Calculated properties

1. the reaction H2O2* → OOH* + H* on Rh(111) precovered with 3.0 CH2CHCH2 per nm², 1.01 nm² cell: RPBE//rev-vdW-DF2 (remark: any barrier to entering the layer is left out; a reactant or product has no intact minimum) energy of the activated complex relative to the reactant in the gas phase 0.83 eV
2. reaction Ir(acac)(CO)$_{2}$* → Ir(CH$_{3}$C(O)CC(CH$_{3}$)O)(CO)$_{2}$* + H* on Ir(211) precovered with 7.7 O per nm², 1.82 nm² cell, acac: acetylacetonate: optB88-vdW//rev-vdW-DF2 (remark: the same calculation in rev-vdW-DF2 missed its lab check on clean surfaces' barriers) energy of the activated complex relative to the reactant in the gas phase -0.01 eV, difference in gas-referenced transition-state energy between the covered and clean surfaces (covered − clean) 3.11 eV
3. reaction Ru(C2H5)Cp(CO)2* → Ru(cyclo[CCHCHCHCH])(C2H5)(CO)2* + H* on Ru(0001) precovered with 7.5 CO per nm², 1.59 nm² cell: RPBE//rev-vdW-DF2 energy of the activated complex relative to the reactant in the gas phase 2.27 eV, difference in gas-referenced transition-state energy between the covered and clean surfaces (covered − clean) 2.12 eV
4. decomposition of HCOOH* to COOH* + H* on the (321) surface of molybdenum precovered with ethylbenzene at 1.2 molecules per square nanometer, 1.67 nm² cell, PhEt: ethylbenzene: optB88-vdW//rev-vdW-DF2 (remark: the same calculation in rev-vdW-DF2 missed its lab check on clean surfaces' barriers; any barrier to entering the layer is left out) energy of the activated complex relative to the reactant in the gas phase -1.43 eV
5. reaction Ru(acac)3* → Ru(acac)2* + acac* on Al-terminated RuAl(100) precovered with 11.2 H per nm², 1.61 nm² cell, acac: acetylacetonate: RPBE//rev-vdW-DF2 (remark: any barrier to entering the layer is left out) energy of the activated complex relative to the reactant in the gas phase -1.90 eV
6. SiH$_{3}$N(CH$_{3}$)$_{2}$* → SiH$_{2}$N(CH$_{3}$)$_{2}$* + H* over Ni-terminated δ-Ni$_{2}$Si(100) (axes b < a < c) in the presence of 5.7 Cl per nm², 1.05 nm² cell: optB88-vdW//rev-vdW-DF2 (remark: the same calculation in rev-vdW-DF2 missed its lab check on clean surfaces' barriers; the layer rearranges into a higher form than its reference, and a lower one may exist) energy of the activated complex relative to the reactant in the gas phase -1.70 eV, difference in gas-referenced transition-state energy between the covered and clean surfaces (covered − clean) 0.28 eV
7. Co(CH$_{2}$CHCH$_{2}$)(CO)$_{3}$* dissociation to Co(CH$_{2}$CHCH)(CO)$_{3}$* + H* on the (111) face of Si-terminated CoSi$_{2}$ carrying 2.7 N(CH$_{3}$)$_{2}$ per nm², 1.49 nm² cell: RPBE//rev-vdW-DF2 (remark: any barrier to entering the layer is left out) energy of the activated complex relative to the reactant in the gas phase 1.62 eV
8. the reaction MoO2Cl2* → MoO2Cl* + Cl* on Si-terminated tetragonal MoSi2(112) precovered with 4.0 N(CH3)2 per nm², 1.24 nm² cell: r²SCAN+rVV10//rev-vdW-DF2 (remark: the same calculation in rev-vdW-DF2 missed its lab check on clean surfaces' barriers; the saddle has no imaginary mode on a rigid slab; the surface itself rearranges; any barrier to entering the layer is left out) energy of the activated complex relative to the reactant in the gas phase -3.01 eV